1. initially clean (10-10) surface of GaN after 1.0 N per nm² have each been replaced by 3 F, removal of one surface atom as GaF3(g), 0.99 nm^2 surface supercell: rev-vdW-DF2//r2SCAN+rVV10 (remark: not checked against measurements; an upper bound) minimum removal energy over the sites sampled, any ligands coming from the surface 5.80 eV
2. initially bare GaAs(110), after adsorbing 2.2 HCl per nm², removal of one surface atom as GaCl(g), 1.35 nm² cell: HSE06//r2SCAN+rVV10 (remark: not checked against measurements; an upper bound) minimum removal energy over the sites sampled, any ligands coming from the surface 2.53 eV
3. rearranged form of hydroxylated tetragonal SrTiO3(001), SrO-ended, with OH that bridge two Sr and lattice OH, after replacing 3.3 OH per nm² by Br, removal of one surface atom as SrBr2(g), 1.21 nm² cell: RPBE//r2SCAN+rVV10 (remark: not checked against measurements; an upper bound) minimum removal energy over the sites sampled, any ligands coming from the surface 2.41 eV
4. initially unpassivated 4H-SiC(11-20) with 3.7 nm⁻² adsorbed O, removal of one surface atom as CO2(g), 1.07 nm^2 surface supercell: r2SCAN+rVV10 (remark: not checked against measurements; a lower structure may exist; a rebuilt layer, which a real surface needn't reach; an upper bound) minimum removal energy over the sites sampled, any ligands coming from the surface 8.40 eV
5. Ge(111), with one Cl on each top Ge atom, after adsorbing 6.4 Cl per nm², removal of one surface atom as GeCl4(g), 1.25 nm² cell: RPBE//r2SCAN+rVV10 (remark: not checked against measurements; a rebuilt layer, which a real surface needn't reach; an upper bound) minimum removal energy over the sites sampled, any ligands coming from the surface 0.02 eV
6. F-passivated Si(111) slab, one F per top Si atom, with 10.4 F per square nanometre adsorbed on it, removal of one surface atom as SiF3(g), 1.15 nm^2 surface supercell: rev-vdW-DF2//r2SCAN+rVV10 (remark: not checked against measurements; a rebuilt layer, which a real surface needn't reach; an upper bound) minimum removal energy over the sites sampled, any ligands coming from the surface 2.56 eV
7. HCl/anatase-TiO2(001) (coverage 1.6 nm⁻², clean starting surface), removal of one surface atom as H2O(g), 1.28 nm^2 surface supercell: HSE06//r2SCAN+rVV10 (remark: not checked against measurements; a rebuilt layer, which a real surface needn't reach; an upper bound; the starting surface has a lower form) minimum removal energy over the sites sampled, any ligands coming from the surface 2.01 eV